Compound; System; Functional; Remark; Result
C2H4* dissociation to CH2CH* + H* on CH/Rh(111) with 4.0 CH species/nm²; supercell area of 1.01 nm²; harmonic transition-state theory on RPBE//rev-vdW-DF2; any barrier to entering the layer is left out; log10(reaction probability per collision from the gas) at 300 °C, site blocking by the layer ignored -5.2
reaction Mo(N(CH3)2)4* → Mo(CH3NCH2)(N(CH3)2)3* + H* on Mo(110) precovered with 4.6 NH per nm²; supercell area of 1.75 nm²; harmonic transition-state theory on RPBE//rev-vdW-DF2; may be too fast, as any rise to the separated fragments isn't counted; log10(reaction probability per collision from the gas) at 300 °C, site blocking by the layer ignored -16.3
the reaction Cu(acac)2* → Cu(CH3C(O)CHC(CH2)O)(acac)* + H* on Al-terminated θ-CuAl2(001) precovered with 3.8 CH3 per nm²; 1.83 nm² cell, acac: acetylacetonate; harmonic transition-state theory on optB88-vdW//rev-vdW-DF2; "the same calculation in rev-vdW-DF2 missed its lab check on clean surfaces' barriers; the surface itself rearranges; the search may have missed a lower arrangement of the layer; may be too fast, as any rise to the separated fragments isn't counted"; log10(reaction probability per collision from the gas) at 300 °C, site blocking by the layer ignored 0.0
reaction Ir(EtCp)(cod)* → Ir(cyclo[CCH2CH2CHCHCH2CH2CH])(EtCp)* + H* on Ir(111) precovered with 0.6 (EtCp) per nm²; 1.61 nm² cell, cod: 1,5-cyclooctadiene; harmonic transition-state theory on optB88-vdW//rev-vdW-DF2; "the same calculation in rev-vdW-DF2 missed its lab check on clean surfaces' barriers; any barrier to entering the layer is left out; may be too fast, as any rise to the separated fragments isn't counted"; log10(reaction probability per collision from the gas) at 300 °C, site blocking by the layer ignored 0.0
CH3OH* dissociation to CH2OH* and H* on the Ru(0001) surface with 1.9 preadsorbed EtCp ligands per nm²; supercell area of 1.59 nm²; harmonic transition-state theory on optB88-vdW//rev-vdW-DF2; "the same calculation in rev-vdW-DF2 missed its lab check on clean surfaces' barriers; any barrier to entering the layer is left out"; log10(reaction probability per collision from the gas) at 300 °C, site blocking by the layer ignored -4.9
dissociation of Si3H8* into SiH3SiH2SiH2* and H* on the Si-terminated TiSi(210) surface (lattice parameters b < c < a); -; harmonic transition-state theory on r2SCAN+rVV10//rev-vdW-DF2; "the same calculation in rev-vdW-DF2 missed its lab check on barriers; it probably has a faster way to split"; log10 γ at 300 °C, γ = reaction probability per gas-surface collision 0.0
reaction SiCl2* → SiCl* + Cl* on Ni/Si-terminated NiSi(111) precovered with 3.5 Cl per nm²; supercell area of 1.16 nm²; harmonic transition-state theory on optB88-vdW//rev-vdW-DF2; "the same calculation in rev-vdW-DF2 missed its lab check on clean surfaces' barriers; the saddle has no imaginary mode on a rigid slab; the surface itself rearranges; the layer rearranges into a higher form than its reference, and a lower one may exist; any barrier to entering the layer is left out"; log10(reaction probability per collision from the gas) at 300 °C, site blocking by the layer ignored 0.0
cyclo[CH(SiI3)CHCHCHCH](a) → cyclo[CH(SiI2)CHCHCHCH](a) + I(a) step on a NbSi2(10-12) slab with Si termination; -; harmonic transition-state theory on RPBE//rev-vdW-DF2; "the surface itself rearranges; the barrier may be too low, as DFT didn't follow the whole path"; log10 γ at 300 °C, γ = reaction probability per gas-surface collision -15.6
the reaction MoOCl4* → MoCl4* + O* on Si-terminated tetragonal MoSi2(112) precovered with 12.1 O per nm²; 1.24 nm² cell; harmonic transition-state theory on RPBE//rev-vdW-DF2; "the layer has a lower arrangement that the search missed; the barrier may be too high, as the path starts above the reactants' lowest state; the surface itself rearranges; may include a further rebuilding of the surface; may be too fast, as any rise to the separated fragments isn't counted"; log10(reaction probability per collision from the gas) at 300 °C, site blocking by the layer ignored -17.3
reaction AlH3(N(CH3)3)* → AlH2(N(CH3)3)* + H* on Al/Sc-terminated Al3Sc(111) precovered with 6.9 Cl per nm²; supercell area of 1.16 nm²; harmonic transition-state theory on RPBE//rev-vdW-DF2; may be too fast, as any rise to the separated fragments isn't counted; log10(reaction probability per collision from the gas) at 300 °C, site blocking by the layer ignored -8.0
reaction Ru(tmm)(CO)3* → Ru(CH2C(CH)CH2)(CO)3* + H* on Al-terminated RuAl(100) precovered with 1.9 tmm per nm²; 1.61 nm² cell, tmm: trimethylenemethane; harmonic transition-state theory on optB88-vdW//rev-vdW-DF2; "the same calculation in rev-vdW-DF2 missed its lab check on clean surfaces' barriers; any barrier to entering the layer is left out; may be too fast, as any rise to the separated fragments isn't counted"; log10(reaction probability per collision from the gas) at 300 °C, site blocking by the layer ignored -0.1
transfer of one I atom from adsorbed Al(Me-amd)I2 to the Al/Co-terminated CoAl(110) surface to give adsorbed Al(Me-amd)I; Me-amd: N,N'-dimethylacetamidinate; harmonic transition-state theory on rev-vdW-DF2; this method missed its lab check on barriers; log10 γ at 300 °C, γ = reaction probability per gas-surface collision 0.0